Compound  Space group  System  Theory  Remark  Result
tetragonal Ge₂Si₅C  I4̄  magnesium at the silicon position (MgSi) (next to 4 Si), 1 in 20  PBE  -  substitutional energy 2.27 eV
hexagonal barium copper phosphide BaCuP  P6₃/mmc  -  LDA  -  volume per atom 22.0 Å³ per atom
tetragonal ordered In₀.₂₅Ga₀.₂₅Al₀.₅N  P4̄2m  titanium at the gallium position (TiGa), 1 in 4  r2SCAN  -  unit-cell edge length a 4.552 Å; unit-cell parameter c 4.609 Å; mean dopant–neighbour distance over the 4 closest atoms 2.032 Å; ΔV_atom/V_atom 0.850 %
hexagonal intermetallic NiCu (112̄0) surface  P6̄m2  4.9 Å film  SevenNet-l3i5 (machine-learned potential)  -  surface energy 1.93 J/m2
GaAlAs2  R3m  neutral As-on-Ga antisite (site 2 of 2), 32-atom cell  PBEsol  doubtful  net spin magnetic moment per cell 0.130 Bohr magnetons; maximum site-projected spin moment 0.015 Bohr magnetons
HfZrIn2  P21/m  (010) surface, 6.1 Å film  PBEsol  -  average nearest-neighbor distance 2.904 Å; slab thickness between the outermost nuclei 5.323 Å; minimum distance between any two atoms 2.856 Å
SnPb3C2Ge2  P3m1  -  r2SCAN  -  density of states within about 0.2 eV of the Fermi energy 0.216 states/eV per atom
chalcopyrite AgInSe2  I-42d  (110) surface, 12.9 Å film  r2SCAN  -  surface energy 0.35 J/m2
trigonal ordered In₀.₅Ga₀.₅Se₀.₅Te₀.₅  P3m1  ultrathin sheet, 1 layer  PBEsol+D3(BJ)  -  calculated lowest direct band-gap energy E_dir 0.370 eV
trigonal ScTaSe₂Te₂  P3m1  bismuth at the tellurium position (BiTe) (next to 3 Ta), 12.5% Bi  PBE+D3(BJ)  -  unit-cell edge length a 3.522 Å; unit-cell parameter c 13.68 Å; mean dopant–neighbour distance over the 3 closest atoms 3.083 Å; ΔV_atom/V_atom -1.269 %
ThSiO4  I41/amd  (110) surface, 10.1 Å film  LDA  doubtful: it includes the strain energy of another functional's geometry  surface energy 1.36 J/m2
HfTiSSe3  P3m1  neutral Ti interstitial, 24-atom cell  vdW-DF-cx  doubtful  density of states within about 0.4 eV of the Fermi energy 0.439 states/eV per atom
hexagonal intermetallic ReFe₃ (0001) surface  P6₃/mmc  4.0 Å film  r2SCAN  doubtful  calculated VBM–CBM gap 0.00 eV
trigonal germanium monohydride  P3̄m1  ultrathin sheet, 3 layers  r²SCAN+rVV10  -  IP 5.01 eV
rhombohedral aluminium sulphide (0001) surface  R3̄c  8.2 Å film  r2SCAN  doubtful: it includes the strain energy of another functional's geometry  surface energy 0.14 J/m2
perovskite gadolinium scandium oxide (001) surface  -  5.4 Å film  PBEsol  -  surface energy 1.39 J/m2
monoclinic intermetallic TiMoAl₆  C2/m  vanadium at the molybdenum position, 1 in 6  PET-OMat-S (machine-learned potential)  -  substitutional energy 0.09 eV
gallium(III) nitride  -  (110) thin film, about 8 Å thick  LDA  -  IP 6.02 eV
trigonal WVS₂Se₂  P3m1  -  r²SCAN+D3(BJ)  -  density of states within about 0.4 eV of the Fermi energy 0.163 states/eV per atom; DOS spin polarization near EF -28.56 %; maximum site-projected spin moment 0.918 Bohr magnetons
monoclinic manganese oxide Mn₅O₈  C2/m  neutral vacant oxygen site (VO) (site 2 of 3), 26-atom cell  r2SCAN  doubtful: the moment doesn't fit the electron count, so bands are partly filled on this k-mesh  net spin magnetic moment per cell 0.502 Bohr magnetons; maximum site-projected spin moment 3.784 Bohr magnetons
ZrTi3O8  Cmmm  neutral Zr vacancy, 48-atom cell, from the pure elements  PET-OMat-S (machine-learned potential)  -  formation energy E_f 15.10 eV
LaYAl2O6  R32  -  PBEsol  doubtful  harmonic average of the effective mass of holes over crystal directions 0.972 m₀
monoclinic ordered SnS₁.₂₅Te₀.₅Se₀.₂₅  Cm  -  PBE  -  polycrystalline P-wave velocity 3.327 km/s; speed of sound (shear waves, polycrystal) 1.859 km/s; Debye characteristic temperature from elastic data 203.9 K
beta-Y2Si2O7  C2/m  neutral O vacancy (site 1 of 3), 33-atom cell  PBEsol  -  calculated widest DOS gap near the Fermi level EF 3.073 eV; calculated E_gap (HOMO-LUMO) 3.073 eV
In4NAs3  R3m  -  LDA  -  unit-cell edge length a 4.064 Å; unit-cell parameter c 40.32 Å; volumetric mass density 6.030 g/cm³; average nearest-neighbor distance 2.430 Å; minimum distance between any two atoms 2.138 Å
triclinic ordered BeZn₁.₅Cd₀.₅Te₃  P1  -  PBE  -  calculated VBM–CBM gap 1.75 eV
tetragonal lithium iron phosphide LiFeP  P4/nmm  copper at the iron position (CuFe), 1 in 8  SCAN  doubtful: it includes the strain energy of another functional's geometry  substitutional energy 0.33 eV
rhombohedral intermetallic IrCo (112̄0) surface  R3̄m  5.2 Å film  LDA  -  density of states within about 0.2 eV of the Fermi energy 1.493 states/eV per atom; DOS spin polarization near EF -23.52 %; maximum site-projected spin moment 1.478 Bohr magnetons
monoclinic Hf₂Zr₂Nb₂C₃N₃  Pm  -  r²SCAN+rVV10  doubtful: it includes the strain energy of another functional's geometry  E_form -1.45 eV per atom
orthorhombic NaSi₂N₃  Cmc2₁  -  PBE  doubtful: it includes the strain energy of another functional's geometry  E_form -1.05 eV per atom
orthorhombic tantalum tungsten molybdenum selenide TaW₂MoSe₈  Pmm2  -  PBE  -  density of states within about 0.4 eV of the Fermi energy 0.253 states/eV per atom
trigonal In₂GaSbAs₂  P3m1  neutral gallium-on-antimony antisite (GaSb) (next to 3 Ga and 1 In), 36-atom cell  r2SCAN  -  calculated E_gap (HOMO-LUMO) 0.000 eV